[sX-LDA] K2FeGeTe4 (I-42m), neutral K vacancy, 32-atom cell (remark: doubtful: the run may have ended in a false, metastable or unconverged electronic or spin state): total spin moment per cell = 19 Bohr magnetons, maximum local spin moment = 4.283 Bohr magnetons
[HSE06] ZrCuGe (I4/mmm): C33 = 265.3 GPa, C44 = 75.82 GPa, Poisson's ratio νH in the Hill approximation = 0.234
[r2SCAN] Ti5PdSb2 (C2/c), Hf incorporated on the Ti sublattice (6-fold site), 1 in 20: unit-cell parameter a = 11.71 Å, unit-cell parameter b = 10.47 Å, cell parameter along the c axis = 5.235 Å, average bond length at the dopant site (6 nearest neighbors) = 2.767 Å, atomic volume change ΔΩ/Ω0 = 1.030 %
[r2SCAN+SOC] Ti2Mo2Rh (1 1 0) surface (I4/mmm), 8.8 Å film: near-Fermi-level density of states (DOS, window half-width ≈ 0.2 eV) = 0.744 states/eV per atom
[HSE06] K2MnI5 (I4mm): ΔEf = -1.16 eV atom⁻¹
[PBEsol] ordered Si1.5Ge0.5C (Pmn2_1): near-Fermi-level density of states (DOS, window half-width ≈ 0.4 eV) = 0.130 states/eV per atom
[PBEsol] Hf4Cu3AgGe8 (I-42m): near-Fermi-level density of states (DOS, window half-width ≈ 0.4 eV) = 0.359 states/eV per atom, ΔH_mix relative to HfCuGe2 (P4/nmm) and HfAgGe2 (P4/nmm) = 13.45 meV per atom
[HSE06] TaCoCuAl (P4mm): near-Fermi-level density of states (DOS, window half-width ≈ 0.4 eV) = 0.410 states/eV per atom
[r2SCAN] TaPdZn2 (1 1 0) surface (P4/mmm), 6.1 Å film: specific surface energy = 1.92 J/m2
[HSE06+D3(BJ)] ordered HfS0.8Se0.8Te0.4 (Cm), Sb incorporated on the Se sublattice (site 3 of 4), 1 in 8 (remark: doubtful: it includes the strain energy of another functional's geometry): energy of substitution = 2.70 eV
[PBEsol] TiIn3 (I4/mmm), neutral Ti vacancy, 36-atom cell: near-Fermi-level density of states (DOS, window half-width ≈ 0.4 eV) = 0.542 states/eV per atom
[HSEsol] α-GeSe (Pnma): theoretical largest gap near EF = 1.381 eV, theoretical energy gap between occupied and unoccupied states = 1.381 eV; vs lab value: band gap 1.16 eV (orthorhombic)
[HSE03] Zr6VSb2 (P31m), In incorporated on the Sb sublattice, 1 in 6: near-Fermi-level density of states (DOS, window half-width ≈ 0.4 eV) = 0.708 states/eV per atom
[PBEsol] Cu3AsS4 (P-43m), W incorporated on the Cu sublattice, 1 in 12: near-Fermi-level density of states (DOS, window half-width ≈ 0.4 eV) = 0.326 states/eV per atom
[HSE06] β-CsBiS2 (0 0 1) surface (P2_1/c), 7.2 Å film: theoretical bandgap energy = 2.70 eV; vs lab value: bulk CsBiS2 (β, CsSbS2 type, P21/c): band gap 1.43 eV
[PBEsol] ordered Ga0.875Al0.125P (Cm), neutral Li interstitial defect, 32-atom cell, from the pure elements: formation enthalpy = 0.31 eV